DFT-PBE gives germanium-IV (+3% (110) biaxial strain, out-of-plane dimension fixed) a computed band gap of 0.0 eV. hybrid DFT (HSE06) gives In$_2$GaPAs$_2$ in Cm, #8 a computed band gap of 1.0 eV. hybrid DFT (HSE06) gives spinel cobalt ferrite in Fd$\bar{3}$m, #227 a computed band gap of 2.2 eV. GW (G0W0 from PBEsol) gives gallium nitride (GaN) in P6$_3$/mmc, #194 a computed band gap of 2.4 eV. As measured, GaN (wurtzite, P63mc) has a band gap of 3.42 eV (300 K).